Computed values

We ran r²SCAN on a Vac(Ge)[0] center (next to 2 Ge and 7 Sc) in Ge₄Sc₃ (Cmcm) (42-atom cell, Ge-rich) and found that its defect formation energy is 1.6 eV.

We ran GGA-PBEsol on Al₂MoTi(010) surface (Imm2) (6.3 Å film) and found that its work function φ is 4.4 eV.

When CdS₂Zn(110) surface (I4̄2d) (6.0 Å film) is calculated with r²SCAN, the E_vac − E_CBM is 3.7 eV.

When a neutral Sb vacancy (site 3 of 3) in InAl4Sb5 (I-4m2) (30-atom cell, from the pure elements) is calculated with GGA-PBEsol, the defect formation energy is 3.4 eV.

We ran r²SCAN on an Ag(Pt) center in IrPt₂Ti (P4/mmm) (1 in 16) and found that its lattice parameter along the a axis is 3.863 Å, its length of lattice vector c is 3.964 Å, its avg. dopant–NN distance (12 neighbors) is 2.778 Å and its relative variation of the volume per atom is 0.390 %.

We ran r²SCAN on AsIn₃P₂(010) surface (Cc) (6.3 Å film) and found that its E_vac − E_CBM is 4.4 eV.

When InScZr (I4mm) is calculated with GGA-PBEsol, the density of states N(E) averaged over approximately EF ± 0.2 eV is 0.712 states/eV per atom, the average electron speed at the Fermi level is 3.511 10⁵ m/s, the Hill-averaged shear modulus GH is 39.99 GPa, the Hill-averaged Young's modulus is 103.8 GPa, the C11 is 135.1 GPa and the C12 is 43.35 GPa.

We ran r²SCAN on a Cl(S) center (site 5 of 6) in Cd₂Hg₃S₆Zn (P3m1) (1 in 24) and found that its substitution energy is 0.2 eV.

When Mn substituting for Ti in D019 Ti3In (P63/mmc) (1 in 18) is calculated with r²SCAN (remark: doubtful: the cells may be in different spin or electronic states, so their differences needn't come from the stated change), the substitution energy is -0.1 eV.

When HgSe₂Zn (Pmn2₁) is calculated with HSE, the theoretical largest Eg near the Fermi energy is 0.890 eV and the theoretical ε(lowest unoccupied) − ε(highest occupied) is 0.890 eV.

We ran r²SCAN on Ge₂PdZr₂ (P4/mbm) (remark: doubtful: the average over energy may be far from the value at the Fermi level itself, and can even change the other way) and found that its density of states N(E) averaged over approximately EF ± 0.2 eV is 0.436 states/eV per atom.

We ran vdW-DF-cx on the (11-20) surface of Hf3NbAl2 (P-3m1) (9.5 Å film) (remark: doubtful: it includes the strain energy of another functional's geometry) and found that its surface energy γ is 2.2 J/m2.